Computed values

CaInSeS [R3m, No. 160], on the lattice of CaYSeS
functional: PBEsol
remark: without LO-TO splitting
highest phonon wavenumber at q = 0 (without LO–TO splitting): 242 cm^-1

Y3Ag3ZrTe8 [R-3m, No. 166]
functional: PBEsol
remark: without LO-TO splitting
highest phonon wavenumber at q = 0 (without LO–TO splitting): 181 cm^-1